Calculations on a neutral Be vacancy in ZnBe2Se3 in Cc (site 4a at -0.0 0.42 0.0, Be-rich) with r2SCAN meta-GGA yield a formation energy of 3.87 eV.